Simulation summary

| formula | space group | case | method | remark | result |
|---|---|---|---|---|---|
| shorted thin-film capacitor of wurtzite-structured Al0.67Sc0.33N(0001) with Ti-terminated TiN(111) as top and bottom electrodes | - | 8 cation planes thick, ordered alloy with zigzag chains of the rarer cation, rock-salt TiN strained to fit the film, abrupt single-domain model, with Nb in place of the metal of the electrode's first plane at its top interface, polarized away from the top interface, planes counted from the interface that the polarization points away from | r2SCAN+rVV10 | not checked against measurements; the electrode is strained by up to 5.6% | Bader charge averaged over the cations in cation plane 1 2.16 e; Bader charge averaged over the cations in cation plane 2 2.23 e; Bader charge averaged over the cations in cation plane 3 2.23 e; Bader charge averaged over the cations in cation plane 4 2.22 e; Bader charge averaged over the cations in cation plane 5 2.23 e; Bader charge averaged over the cations in cation plane 6 2.23 e |
| monoclinic Ga2O3 | - | substitutional carbon impurity at the oxygen site complexed with a substitutional titanium impurity at the gallium site, charge 0, spin 1/2, on the Ga site with 6 O at a mean 2.00 Å and the O site with 3 Ga at a mean 1.87 Å, about Cs symmetry, nucleus: Ti with 1 C at 1.91 Å and 5 O at 1.92 to 2.15 Å, part of the defect, 1.91 Å from the atom with the most spin | r2SCAN on HSE06 geometries | transition-metal guests' couplings missed their lab check; this charge is never the stable one; the orbital term is left out, and may be large; in a test radical the isotropic part was over 25% off the all-electron value | dipolar hyperfine constant T for ⁴⁷Ti (A∥ = a_iso + 2T) 2.52 MHz |
| sapphire (Al2O3) | - | substitutional calcium impurity at the aluminum site complexed with a substitutional nitrogen impurity at the oxygen site, charge +1, spin 1/2, about C1 symmetry, nucleus: Al with 6 O at 1.83 to 2.01 Å, 2.63 Å from the atom with the most spin | DD-PBE0 on HSE06 geometries | this charge is never the stable one; the isotropic part lacks core polarization | isotropic component of the aluminum-27 hyperfine interaction 15.7 MHz; axial part b of the aluminum-27 hyperfine interaction (A∥ = A_iso + 2b) 1.68 MHz |
| interstitial H in amorphous In-W oxide (In:W = 14:1) | - | mean over sites | r2SCAN meta-GGA | a learned potential made the glass; probably too shallow; leaves out levels buried in the valence band, so may be too shallow | Kohn-Sham eigenvalue of the occupied H state minus E_CBM (q = -1) -1.07 eV |
| Ge(110) covered with hydrogen except at the reacting site | - | band of the bend of GeH bonded to three Ge (4 modes per cell) beside the reacting site before the step B2H6(g) → BH3* + BH3(g) (at two bonded surface atoms (bare Ge and bare Ge)), 1.4 nm² per periodic cell | r2SCAN+rVV10 | - | lowest harmonic frequency in the band 540 1/cm; position of the band's highest-lying mode in the harmonic approximation 588 1/cm |
| VN | P-6m2 | vacancy-assisted iron migration, on the V sublattice, in a pair with one V vacancy | RPBE on r2SCAN geometries | - | μ(Fe) in the lowest-energy state 2.36 Bohr magnetons |
| aqueous reaction with reactants H2O and GeF(OH)(GeH3)2 and products GeH4 and GeF(OH)2(GeH3) | - | in pure water, 1 M undissociated molecules, continuum solvation only | LC-ωPBE-D3(BJ)/SMD//B3LYP-D4 | checked against only a few measurements | free energy of reaction ΔGr (T = 25 °C) -20.5 kJ mol⁻¹ |
| hexagonal La2O3 | P-3m1 | substitutional strontium impurity at the lanthanum site complexed with interstitial hydrogen, global-minimum configuration found for each charge state | r2SCAN meta-GGA | the pair may not be bound; not checked against measurements | Ω_rel for q = -2 with EF at the valence-band maximum 5.9 Å3; Ω_rel for q = -2 with EF at the conduction-band minimum 5.3 Å3; rate of change of the formation energy with equibiaxial tensile strain in (001), charge -2, Fermi level at the top of the valence band -184 meV/%; dE_f/dε for uniaxial stress ∥ [100] (ε > 0 in tension, q = -2, EF = E_VBM, min. over orientations) -38 meV/%; formation energy change per unit tensile strain under [100] uniaxial stress, highest value over orientations, q = -2, EF at the valence band maximum -29 meV/% |
| near-interface N_O in an a-HfO2/a-InGaZn4O7 stack | - | 1.7 Å into the amorphous HfO2 from interface 2, at a site bonded to 3 Hf, Fermi level at the VBM of amorphous InGaZn4O7, against N2 molecules and O2 molecules | HISS | one site in one model; includes a wider rearrangement of the stack; not converged with the cell's size; not checked against measurements | ΔEf, charge state +5 -8.69 eV; ΔEf, charge state +4 -6.04 eV; ΔEf, charge state +3 -2.26 eV |
| initially bare amorphous InGaZnO4, then modified (added HCl: 7.7 per nm²) | - | recoil ejection of GaCl from the surface, kick along the outward normal to the group GaCl as a whole with ligands that it shared with its neighbours, which has 3 Ga-O, 1 Ga-Cl and 1 Cl-Zn bonds to the surface and whose Ga lies 4.11 Å below the highest atom, 1.16 nm² cell at 0 K | r2SCAN molecular dynamics | not checked against measurements; may be off, as the trajectory didn't conserve energy well; a learned potential made the glass | estimated residual outward kinetic energy of GaCl2(OH) after escape, for a recoil energy of 12.54 eV 0.41 eV |
| BF2* → BF* + F* on Pt(111) | - | - | rev-vdW-DF2 | not checked against measurements | ΔE of reaction with adsorbates at infinite separation 1.10 eV |
| low-cristobalite SiO2(101) (single-silanol coverage: 4.9 nm⁻²) | - | band of the O-H stretch of hydrogen-bonded OH bonded to Hf and Si (one mode per cell) at the reacting site before the step O-HfBr3* + NH3 → O-HfBr2(NH2)* + HBr (earlier: HfBr4 binds at O-H and loses Br as HBr), 1.6 nm² per periodic cell | rev-vdW-DF2 | - | mean length of the bonds involved in the stretch 0.991 Å |
| gaseous CoCp(CO)(py) | - | name: carbonyl(cyclopentadienyl)(pyridine)cobalt | G0W0@ωB97X-D3(BJ)//ωB97X-D3(BJ) | not checked against measurements; a ground state's spin is unsure | binding energy of occupied level 25, counted from the highest, with levels of like energy grouped 14.6 eV; binding energy of occupied level 26, counted from the highest, with levels of like energy grouped 14.8 eV; binding energy of occupied level 27, counted from the highest, with levels of like energy grouped 14.9 eV; binding energy of occupied level 28, counted from the highest, with levels of like energy grouped 15.0 eV; binding energy of occupied level 29, counted from the highest, with levels of like energy grouped 15.0 eV; binding energy of occupied level 30, counted from the highest, with levels of like energy grouped 15.5 eV |
| substitutional F at the O site in a-InGaZnO with In:Ga:Zn = 10:1:1 | - | O site with d(O–Ga) = 1.84 Å and d(O–In) = 2.04, 2.14 Å in the defect-free cell | r2SCAN meta-GGA | a learned potential made the glass; not checked against measurements; one site in one model | Fermi level, counted upwards from the conduction band minimum, at which the ion takes two electrons and parts into a neutral O vacancy and a distant ion (charge +1) 0.61 eV |
| hydroxylated bixbyite In2O3(111), with 3.4 bridging OH per nm² | - | reaction O-H* + AlCl3 → O-AlCl2* + HCl (first ligand exchange), 1.78 nm² cell | transition-state theory on r2SCAN+rVV10 | this method missed its lab check on barriers; the products lie above the transition state; the saddle may be that of another motion | base-10 logarithm of the rate constant (s⁻¹) at 100 °C, with the adsorbed state as the initial state -1.9; base-10 logarithm of the rate constant (s⁻¹) at 200 °C, with the adsorbed state as the initial state 1.2; base-10 logarithm of the rate constant (s⁻¹) at 300 °C, with the adsorbed state as the initial state 3.3; base-10 logarithm of the rate constant (s⁻¹) at 400 °C, with the adsorbed state as the initial state 4.8 |
| rutile TiO2 | P42/mnm | Pd on Ti's site, charge -2, spin 1, about D2h symmetry, nucleus: Ti with 6 O at 1.86 to 2.01 Å, 2.93 Å from the atom with the most spin, mean of 2 alike | r2SCAN on HSE06 geometries | hardly checked against measurements for such a metal; the orbital term is left out, and may be large; in a test radical the isotropic part was over 25% off the all-electron value | dipolar hyperfine constant T for ⁴⁷Ti (A∥ = a_iso + 2T) 0.15 MHz |
| the gas-phase ligand exchange RuF5 + Al(CH3)2Cl → RuClF4 + Al(CH3)2F | - | - | PW6B95-D3(BJ) on a saddle from the learned potential OrbMol-v2 | not checked against measurements; DFT didn't confirm this saddle | transition-state electronic energy relative to the separated reactants (quartet path, step 2 of 2) -210.0 kJ/mol |
| the reaction AlH3(N(CH3)3)* → AlH3* + N(CH3)3* on Al-terminated θ-CuAl2(001) precovered with 0.5 iPr-amd per nm² | - | 1.83 nm² cell, iPr-amd: N,N'-diisopropylacetamidinate | optB88-vdW//rev-vdW-DF2 | the same calculation in rev-vdW-DF2 missed its lab check on clean surfaces' barriers; only an estimate, as no saddle converged; the clean surface's cell may differ in width | transition-state energy relative to that on the clean surface, both referenced to the gas phase -0.03 eV |
| single H adatom on clean TaC(100) | - | - | r2SCAN+rVV10 | - | shortest distance to an Ta atom at the transition state of the lowest-barrier hop 2.12 Å; elevation above the unadsorbed surface's outermost atom at the activated state of the easiest hop 1.39 Å; Bader charge at the saddle point of the lowest-barrier hop -0.44 e; adatom local spin magnetic moment, magnitude, by Hirshfeld analysis at the saddle of the minimum-barrier hop 0.00 Bohr magnetons |
| pristine Ni(111) | - | ordered monolayer of the phosphonic acid C2H7O3P (R-PO(OH)2 → RPO3H* + ½ H2, R = ethyl), 1-molecule cell, 3.85 molecules/nm² | r2SCAN+rVV10 on rev-vdW-DF2 geometries | this kind of calculation missed its lab check; such changes were mostly too negative | ΔΦ -1.07 eV |
| cubic Y2O3 | Ia-3 | N on O's site next to N on O's site, charge -1, spin 1/2, about C2 symmetry, nucleus: N with 4 Y at 2.25 to 2.35 Å, part of the defect and with the most spin, mean of 2 alike | HSE06 hybrid DFT | this charge is never the stable one | ¹⁴N HFC principal value Aii (lowest in magnitude) -2.79 MHz; ¹⁴N principal hyperfine coupling constant (middle by magnitude) -3.43 MHz; largest-magnitude principal value of the ¹⁴N hyperfine tensor 61.9 MHz; core contribution to A_iso(¹⁴N) -22.6 MHz |
| gaseous SnH3Me | - | name: trihydrido(methyl)tin | binary-encounter-Bethe (BEB) theory on Hartree-Fock orbitals with an ωB97M-V threshold | this method missed its lab check | maximum total electron-impact ionization cross section 8.21 Å² |
| Ni(Me-amd)2 adsorbed on Al/Ni-terminated NiAl(110) precovered with 4.9 CN per nm² | - | 1.64 nm² cell, Me-amd: N,N'-dimethylacetamidinate | rev-vdW-DF2 | this method missed its lab check on clean surfaces | adsorption energy relative to that on the clean surface (positive = destabilized) -0.10 eV |
| amorphous In-Ga oxide (In:Ga = 3:1) | - | In atom (with a share of the trapped electrons; neighbours O at 2.11, 2.17 and 2.19 Å; nearest metal In at 2.80 Å; 3.25 Å from the defect) at interstitial H (charge -1; as a hydroxyl; nearest metals In at 2.6 Å, In at 2.6 Å, In at 3.0 Å, In at 3.0 Å and Ga at 3.2 Å) | HSE06 ΔSCF on r2SCAN geometries | not checked against measurements; a learned potential made the glass; it may ionize in a larger cell; metals trap two of the electrons, and in HSE06 such forms are almost never as stable as charge +1; includes a lasting rearrangement of the glass; without the cell's charged background, about 0.2 eV higher per unit of positive charge | In 3d core-level binding energy shift relative to the In average in the defect-free film -0.53 eV |